Formula  Functional  Remark  Result
free-standing 2H-WSe2 monolayer with Re at the Se site  hybrid DFT (HSE06)  a hybrid suits the metal reservoir poorly; not checked against measurements  formation energy when neutral (from hcp Re and solid Se) 5.74 eV
CN on Se's site in free-standing monolayer 2H-MoSe2  r2SCAN+rVV10  not checked against measurements  formation energy when neutral (from graphite, N2 gas and solid Se) 3.22 eV
free-standing monolayer h-BN hosting Zn at one B site beside one missing N atom  rev-vdW-DF2  not checked against measurements  formation energy when neutral (from hcp Zn, α-B and N2 gas) 7.76 eV
free-standing 2H-WS2 monolayer with Al at the W site  r2SCAN+rVV10  a lower bound, as the guest's own compounds aren't counted; not checked against measurements  formation energy of the neutral defect, W-rich, relative to face-centred cubic Al 3.00 eV; formation energy of the neutral defect, S-rich, relative to face-centred cubic Al 0.45 eV
S adatom on a freestanding 2H-MoS2 monolayer  hybrid DFT (HSE06)  not checked against measurements  neutral defect formation energy (α-sulfur reference) 1.15 eV; formation energy at q = 0 under molybdenum-rich conditions 2.61 eV; formation energy at q = 0 under sulfur-rich conditions 1.15 eV
Nb on Mo's site beside an adatom of H in free-standing monolayer 2H-MoTe2  hybrid DFT (HSE06)  the same atoms are lower as another defect; not checked against measurements  formation energy when neutral (from bcc Nb, H2 gas and bcc Mo) -0.15 eV